{"formula": "Mn₃Pd₆Sn", "sg": "C2/m, No. 12", "xc": "DFT (r2SCAN)", "bulk modulus B0 [GPa]": 149}